First-principles data

1. orthorhombic Ir4WTa3 (space group Pmmm, No. 47), Cu_Ir center (next to 4 Ir and 8 Ta), 1 in 16: HSE06 mean density of states in a window of roughly ±0.4 eV centred on EF 0.460 states/eV per atom